{"compound": "Au3AgZr8Hf4", "space_group": "I4/mmm", "method": "SCAN+rVV10", "remark": "doubtful: it includes the strain energy of another functional's geometry", "energy of mixing from HfZr2Ag and HfZr2Au in the P4/mmm structure [meV/atom]": -2.198}